When CoAg [P-6m2] is calculated with PET-OMat-S (machine-learned potential), the lowest optical phonon at the zone centre (negative if imaginary) is 84.71 cm⁻¹.
We ran DFT-PBEsol on the (110) surface plane of chalcopyrite AgGaS2 [I-42d, tetragonal] (6.0 Å thin film) and found that its surface energy is 0.44 J/m2.
We ran PBE0@PBE on the (100) surface plane of ordered Hf0.5Zr0.5O2 [Pmmn, orthorhombic] (7.1 Å thin film) and found that its theoretical band gap is 6.16 eV.
We ran r²SCAN+rVV10 on Bi at the Pt position (Bi_Pt) in PtSe4Sn [P-3m1, trigonal] (1/4 substitution) and found that its density of states within about 0.4 eV of the Fermi level is 0.249 states/eV per atom.
We ran DFT-PBEsol on the (110) surface plane of diamond (C) (H-terminated 10.1 Å slab) and found that its surface energy relative to the bulk and H2 molecules is -0.794 J/m².
We ran DFT-PBEsol on the (100) surface plane of NbO4V [I-4m2, tetragonal] (7.7 Å thin film) and found that its magnetic moment is 0.32 μB/atom.
When N at the C position (N_C) in B1 CTa (1/16 substitution) is calculated with SCAN, the density of states within about 0.4 eV of the Fermi level is 0.276 states/eV per atom.
When the (101) surface plane of CoNiSi4 [P4/mmm, tetragonal] (9.2 Å thin film) is calculated with DFT-PBE, the work function is 5.09 eV.
We ran DFT-r2SCAN on CGeSi2 [P-4m2, tetragonal] (remark: doubtful: it includes the strain energy of another functional's geometry) and found that its energy of mixing from SiGe and SiC in the F-43m structure is 460.4 meV/atom.
Measurements on NZr (Fm-3m) find a work function of 3.9 eV. We ran DFT-r2SCAN on the (10-10) surface plane of NZr [P6_3/mmc, hexagonal] (5.5 Å thin film) and found that its work function is 3.64 eV.
We ran DFT (LDA) on the (100) surface plane of Al4Ti [C2/m, monoclinic] (10.8 Å thin film) (remark: doubtful: it includes the strain energy of another functional's geometry) and found that its surface energy is 1.59 J/m2.
When the (100) surface plane of C54 Ge2Ti (3.7 Å thin film) is calculated with DFT-PBE, the density of states within about 0.2 eV of the Fermi level is 0.677 states/eV per atom.
We ran DFT-PBEsol on the (010) surface of TiNbSi4 [Amm2] (7.1 Å film) (remark: doubtful: it includes the strain energy of another functional's geometry) and found that its surface energy is 2.14 J/m2.
We ran SCAN on a two-dimensional crystal of ordered In0.5Ga0.5Se0.5Te0.5 [R3m, rhombohedral] (3-layer slab) (remark: doubtful) and found that its electron affinity is 3.62 eV.
When Ag substituting for Li in LiHg3 [P63/mmc] (under +1.2% of biaxial strain in the (0001) plane, 1 in 6) is calculated with AM05, the density of states within about 0.4 eV of the Fermi level is 0.259 states/eV per atom.
When AgCs2F6Na [I4/mmm, tetragonal] is calculated with DFT-PBE, the density is 4.452 g/cm³, the mean distance to the nearest neighbour is 2.280 Å, the lattice constant a is 6.235 Å, the lattice constant c is 9.798 Å, the mean distance from Ag to its 4 nearest neighbours is 1.964 Å and the mean distance from Na to its 4 nearest neighbours is 2.345 Å.